First-principles data

Task: estimate the transition-state theory on optB88-vdW//r2SCAN+rVV10 result for the reaction Ru(tmm)(CO)3 → Ru(tmm)(CO)2* + CO (Ru(tmm)(CO)3 = tricarbonyl(trimethylenemethane)ruthenium) at a full inhibitor layer of tris(dimethylamino)(methyl)silane (bound by SiMe(NMe2)3 + H* → SiC5H15N2* + C2H7N; 1.4 per nm²) on a-SiO₂ with a surface OH coverage of 4.1 per nm² (1.45 nm² surface unit cell, gas-phase pressure of 10 Pa) (remark: not checked against measurements; one patch of a glass that a learned potential made; the slab has a lower form; with estimated vibrations).
Answer: log10 of the net rate per site in s⁻¹, ignoring competing reactions (150 °C) -13.8, log10 of the net rate per site in s⁻¹, ignoring competing reactions (250 °C) -11.5 and log10 of the net rate per site in s⁻¹, ignoring competing reactions (350 °C) -9.9

Q: What does DD-RSH-CAM give for a lanthanum-for-zirconium substitution (La(Zr)) in ordered Hf₀.₅Zr₀.₅O₂ (No. 65)?
A: The distance from the La atom to its nearest neighbour, O (charge +1) is 2.21 Å, the displacement of the La atom from the lattice site (charge +1) is 0.56 Å, the distance from the La atom to its nearest neighbour, O (charge 0) is 2.25 Å, the displacement of the La atom from the lattice site (charge 0) is 0.36 Å, the distance from the La atom to its nearest neighbour, O (charge -1) is 2.30 Å and the displacement of the La atom from the lattice site (charge -1) is 0.13 Å.

Q: What does RPBE//rev-vdW-DF2 give for the reaction TaCp(CO)2* → TaCp(CO)* + CO* on Al-terminated Al3Ta(110) (remark: this method puts whole depositions too far uphill)?
A: The reaction energy (each species adsorbed separately) is 0.30 eV.

Q: What does rev-vdW-DF2 give for the reaction CH2C(CH2)NH2* → CH2C(CH2)NH* + H* on Cu(111)?
A: The N-H distance in the transition state (breaking bond) is 1.66 Å, the magnitude of the transition state's imaginary frequency (rigid slab) is 1028 cm-1, the net Bader charge on the adsorbate in the transition state is -0.51 e and the zero-point correction to the forward barrier is -0.24 eV.

Q: What does r2SCAN+rVV10 give for the reaction OH* + EtOH → OEt* + H2O (EtOH = ethanol) on TiN(111) with θ(O) = 1 at the next N sites and θ(H) = 1/3 on top of the O (0.93 nm² of surface per supercell) (remark: not checked against measurements)?
A: The reaction energy (from the separated reactants to the adsorbed products) is -0.96 eV, the reaction energy (from the separated reactants to the separated products) is -0.29 eV and the desorption energy of the gaseous product is 0.67 eV.

Q: What does DFT (r2SCAN) give for an O atom (neighbours Ga at 1.85 Å (which has 4 O), Ga at 1.87 Å (3 O), In at 2.14 Å (6 O); 2.6 Å from the defect) at an O vacancy (charge +1; the missing O was bonded to 3 Ga; nearest metals Ga at 1.5 Å, Ga at 2.4 Å, Ga at 2.7 Å, Ga at 2.8 Å and Ga at 3.1 Å) in indium gallium oxide (amorphous, 1 In per 5 Ga) (remark: not checked against measurements; a learned potential made the glass; it may ionize in a larger cell; this form is never the stable one in HSE06)?
A: The isotropic ¹⁷O hyperfine coupling is -120 MHz, the principal ¹⁷O hyperfine value (smallest in size) is -110 MHz, the principal ¹⁷O hyperfine value (middle in size) is -111 MHz and the principal ¹⁷O hyperfine value (largest in size) is -138 MHz.

Q: What does rev-vdW-DF2 give for Mo on Te's site beside a vacancy of Te across the layer in free-standing monolayer 2H-MoTe₂?
A: The most stable charge with Fermi level in mid gap is 0.00 e.

Task: estimate the DFT (PBEsol) result for gallium-doped ZrO₂, monoclinic P21/c polymorph, 6.25% cation-site substitution, 1.56% of O sites vacant as compensation (polar-phase (111) in-plane lattice, ε∥ = +2%, this phase in its lowest-energy epitaxial orientation, single quasirandom Zr₃₀Ga₂O₆₃ supercell) (remark: not checked against measurements).
Answer: shortest edge of the pseudocubic cell 4.958 Å, middle edge of the pseudocubic cell 5.125 Å and longest edge of the pseudocubic cell 5.301 Å

Q: What does r2SCAN+rVV10 give for Mo_6/NiAl(110) (clean surface) (without surface reaction) (remark: this method missed its lab check; a larger cell may hold a lower, longer shape)?
A: The energy of the heaped or upright form less the flat-lying form is 0.57 eV.

Q: What does RPBE//rev-vdW-DF2 give for loss of one Cl atom from adsorbed Al(CH₃)Cl to the surface, forming Al(CH₃)* and Cl*, on Al-terminated CuAl₂(001) (θ phase) (remark: this method puts whole depositions too far uphill)?
A: The reaction energy (each species adsorbed separately) is 0.20 eV.

Q: What does B2GP-PLYP-D3(BJ)//ωB97X-D3(BJ) give for the gas-phase dissociative electron attachment e⁻ + MoCl4I → MoCl4 + I⁻ (remark: not checked against measurements)?
A: The thermochemical threshold energy at 0 K is -1.93 eV.

Q: What does r2SCAN+rVV10 give for Co_2 on H-terminated Si(100)-(2×1), one H per dimer atom (most stable isomer identified, with any surface reaction) (remark: an atom lies within the surface; it reacts with the surface, and a lower structure may well be missing)?
A: The shortest Co-Co distance within the cluster is 2.30 Å, the shortest distance to a surface Si atom is 2.28 Å, the net Bader charge on the cluster is -0.32 e, the net Hirshfeld spin moment on the cluster is 2.0 μB and the adhesion energy against the free cluster frozen in this shape (positive if bound) is 5.09 eV.

Task: estimate the r2SCAN+rVV10 result for a gain peak (mostly the symmetric C-H stretch of CH3 bonded to N) in the infrared difference spectrum (after less before, reacting groups only, field normal to the surface, 20 cm-1 line width) of the step O-H* + Hf(NMe2)4 → O-Hf(NMe2)3* + HNMe2 on Ge(100)-(2×1), with one OH and one H on each dimer, and every OH on the same side of the row (1.3 nm² cell) (remark: not checked against measurements; this method's intensities are noisy on Si and Ge, and weak ones by twofold or more; the product may have lower forms).
Answer: infrared intensity gained (per cell, as that of one line of the same height) 130 km/mol

Task: estimate the DLPNO-CCSD(T)/CBS//B3LYP-D4 plus ωB97M-V/SMD solvation result for the aqueous Si(OSiH₃)F₂-OSiH₃ + HF + H₃O⁺ reaction (Si–O cleavage, SiO₂ cluster model) (3 more waters included explicitly, 1 mol dm⁻³ etchant with its components already associated, proceeds associatively) (remark: this method missed its lab check).
Answer: Gibbs energy of the product complex relative to the separated reactants (25 °C) 31.0 kJ/mol

Q: What does DFT (r2SCAN) give for the [11̄0]-axis Σ3 (110)/(114) asymmetric tilt CSL boundary in Fe (bcc) (remark: this method missed its lab check; r2SCAN probably overstates its magnetism; a lower structure may exist)?
A: The grain boundary energy is 1.132 J/m² and the excess volume per area is 0.19 Å.

Q: What does r2SCAN+rVV10 give for CF2 adsorbed on hydroxylated wurtzite ZnO(0001), with 5.6 bridging OH per nm² (coverage 0.92 per nm², intact) (remark: the slab has an unscreened polarization field; at best metastable, as a reacted form is lower in r2SCAN+rVV10; a bond of the surface opens)?
A: The deformation energy of the surface is 1.74 eV, the deformation energy of the adsorbate is 0.85 eV, the interaction energy of the deformed adsorbate and surface is -5.14 eV, the nonlocal dispersion term of the adsorption energy is -0.22 eV, the zero-point energy change on adsorption is 0.08 eV and the highest harmonic wavenumber of the adsorbate is 1189 cm-1.